Computed values

Formula; Space group; Functional; Remark; Enthalpy of formation [eV/atom]
SnCd₄Ge₃As₈; C2, #5; vdW-DF-cx; doubtful: it includes the strain energy of another functional's geometry; -0.03